Calculated properties

rev-vdW-DF2//r2SCAN+rVV10 run on bare GaAs(110), reaction Ga(CH3)3(g) → Ga(CH3)2* + CH3* (dissociative adsorption; Ga(CH3)2 goes to the Sb atom and CH3 to the Ga atom) at two bonded surface atoms (bare Ga and bare Sb), surface cell area 1.35 nm² (remark: not checked against measurements) finished: adsorption energy before reaction (negative if bound) = -0.64 eV, reaction energy (from the separated reactants to the product) = -0.95 eV